First-principles data

We ran HSE06 on an atomically thin sheet of Si<sub>4</sub>H (with Br for the outermost H) and found that its calculated minimum direct energy gap is 1.972 eV.